Simulation summary

DFT (r2SCAN) gives Co4Ga (space group I4/m) (spins ferromagnetic) (remark: doubtful) an atomic volume of 11.4 Å3/atom. WC predicts that antiperovskite Co3CuN has a net spin moment of 0.81 μB per atom. DFT (r2SCAN) predicts that CdAsP (space group C2, monoclinic) has a DOS near EF (about ±0.2 eV) of 0.293 states/eV per atom. r2SCAN+D3(BJ) predicts that NaIrS2 (space group P-3m1) has a minimum optical phonon frequency ω_min at the Γ point (imaginary modes negative) of 133.7 cm-1, an average ε∞ of 8.534 and a zero-frequency electronic refractive index (directional average) of 2.921. DFT (r2SCAN) predicts that Fr5BrClI3 (space group P1, triclinic) (Cm order with 37% unlike pairs) has an atomic volume of 56.3 Å3/atom. rVV10 gives PtOF3 (space group C2/m) (on the lattice of NiOF3) a DOS near EF (about ±0.2 eV) of 1.216 states/eV per atom. DFT (LDA) gives MnGa2Al6 (space group P-62m, hexagonal) (+2% uniaxial strain along [0001], other dimensions held) a computed band-gap energy of 0.00 eV. hybrid DFT (HSE06) predicts that HfPdNiAl (space group P-6m2, hexagonal) has a DOS near EF (about ±0.2 eV) of 0.440 states/eV per atom. DFT (r2SCAN) gives LaCoZn3 (space group Pm-3m, cubic) a DOS near EF (about ±0.2 eV) of 0.636 states/eV per atom, a spin polarization around the Fermi energy of -2.74 % and a maximum spin magnetic moment on a single atom of 1.086 Bohr magnetons. PET-OMAD-S (machine-learned potential) predicts that Sn2Zn2SeTe3 (space group R-3m, rhombohedral) has a C44 of 28.32 GPa, a polycrystalline Poisson's ratio ν (Hill average) of 0.332, a speed of sound (longitudinal, polycrystalline) of 3.446 km s⁻¹, a S-wave velocity of the polycrystalline material of 1.728 km s⁻¹ and a Debye temperature ΘD from the average sound velocity of 196.9 K. hybrid DFT (HSE06) predicts that tetragonal strontium stannate has an electron band mass of 0.29 m_0. HSEsol predicts that a sheet of Sn2PtS6 has an E_vac − E_VBM of 7.01 eV.